Simulation summary

Compound  Space group  Method  Formation enthalpy [eV per atom]
K2CoH7  Imm2  PBEsol  -0.2
HgPd2F6  P21/m  r2SCAN  -1.4
RbTaF6  F-43m  PBE  -3.2
TiGeBr6  R3  HSE06+D3  -1.0
ordered TiNI0.5Cl0.5  Pmm2  rev-vdW-DF2  -1.5
NaBeBP2  I-4m2  r2SCAN  -0.2
Sr3AsBr3  Pm-3m  PBE  -1.8
NaBaSb  Pnma  r²SCAN+rVV10  -1.1
LiCeOsSi2  P4/nmm  r2SCAN  -0.7
KH4BO4  I-4  r2SCAN  -1.6
PbPtS  P213  PBE  -0.3
HgThF6  P21/m  r2SCAN  -3.4